First-principles data

a Ge vacancy near the interface of coherently strained Si$_{0.75}$Ge$_{0.25}$ on a Si(001) substrate (0.7 Å into the Si0.75Ge0.25 from interface 1, at a site bonded to 4 Si) was studied in HSE06 (remark: one site in one model; this method missed its lab check), where its isotropic Si-29 hyperfine coupling of the atom with the most spin (charge state +1) equals -267.2 MHz.